{"formula": "CoNiCu", "sg": "P4/nmm", "xc": "PET-OMat-S (machine-learned potential)", "volume [Å³/atom]": 11}
{"formula": "Au8Cu", "sg": "I4/mmm", "xc": "MACE-MPA-0 (machine-learned potential)", "volume [Å³/atom]": 17}
{"formula": "La3CoBi", "sg": "I4/mcm", "xc": "r2SCAN meta-GGA", "volume [Å³/atom]": 30}
{"formula": "In6NP4As", "sg": "R3", "xc": "GFN1-xTB (tight binding)", "volume [Å³/atom]": 25}
{"formula": "Pb2CdSeTe2", "sg": "C2/m", "xc": "r2SCAN meta-GGA", "volume [Å³/atom]": 31}
{"formula": "TiAlN2", "sg": "P3m1", "xc": "DFT (PBEsol)", "volume [Å³/atom]": 11}
{"formula": "MgYNi2Si2", "sg": "P-3m1", "xc": "MACE-MPA-0 (machine-learned potential)", "volume [Å³/atom]": 16}
{"formula": "MnAu3", "sg": "I4/mmm", "xc": "r2SCAN meta-GGA", "volume [Å³/atom]": 17}